{"compound": "monoclinic Pd2AuGaO5", "space_group": "Pm", "method": "DFT-r2SCAN", "volume [Å3/atom]": 12.8}
{"compound": "La2Tc3O9", "space_group": "I23", "method": "DFT-HSE06", "volume [Å3/atom]": 13.3}